Calculated properties

WRe3Be8 in P3m1 by r2SCAN meta-GGA => nearest neighbours (Be–Be) 2.15 Å, nearest neighbours (Re–Be) 2.54 Å, nearest neighbours (W–Be) 2.56 Å
Rb3IBrF in No. 12 by r²SCAN+rVV10 => field gradient Vzz (I) -1.72 ×10²¹ V/m², field gradient's asymmetry (I) 0.88, quadrupole coupling size (I) 28.6 MHz, highest NQR line (I) 7.71 MHz, field gradient Vzz (Br) -0.92 ×10²¹ V/m², field gradient's asymmetry (Br) 0.84
skutterudite Ir2Sn3Te3 by r²SCAN+rVV10 => computed least direct gap with spin-orbit coupling 0.79 eV
AcFeTeO6 in P-31c by r²SCAN+U => mean Bader basin volume (Fe) 7.7 Å³, mean Bader basin volume (Ac) 22.7 Å³, mean Bader basin volume (Te) 8.5 Å³, mean Bader basin volume (O) 14.9 Å³
Np2MnNa3Se6 in No. 12 by r²SCAN+rVV10 shifted to the HSE06 gap => refractive index at long wavelengths 2.63, electronic permittivity 6.93, refractive index at 589 nm 2.20, birefringence at long wavelengths 0.459, birefringence at 589 nm 0.206, onset of direct absorption at 1 per μm 1.56 eV
AgAuTe2 in Immm by r²SCAN+rVV10 => plasma frequency 3.25 eV, rms Fermi velocity 6.03 ×10⁵ m/s, resistivity times mean free path 30.7 ×10⁻¹⁶ Ω m², lowest plasma frequency 3.09 eV, highest plasma frequency 3.41 eV, resistivity times mean free path along best axis 29.8 ×10⁻¹⁶ Ω m²
PN2H in No. 13 by r²SCAN shifted to the HSE06 gap => refractive index at 589 nm (perpendicular to the ab plane) 1.88, refractive index at 589 nm (along b) 1.90, refractive index at 589 nm (along a) 1.93
PdAg4Sn in C2/m by r2SCAN meta-GGA => shear modulus 23.0 GPa, Young's modulus 64.3 GPa, Poisson ratio 0.40, density 10.3 g/cm³, hydrostatic bulk modulus 106 GPa, universal anisotropy index 5.0
Ga2InTlI8 in No. 119 by r²SCAN+rVV10 => mean Bader basin volume (Tl) 31.2 Å³, mean Bader basin volume (In) 29.7 Å³, mean Bader basin volume (Ga) 15.4 Å³, mean Bader basin volume (I) 51.7 Å³
V4TiCoO12 in No. 5 by HSE06 hybrid DFT => computed least direct gap 2.47 eV
SrNi4B in P6/mmm by r2SCAN meta-GGA => interband ε2 (0.5 eV) 67, interband ε2 (0.75 eV) 43, interband ε2 (1 eV) 41, interband ε2 (1.25 eV) 28, interband ε2 (1.5 eV) 24, interband ε2 (2 eV) 19
Co5Y12Sb in No. 71 by r2SCAN meta-GGA => states at Fermi level with spin-orbit coupling 0.54 per eV per atom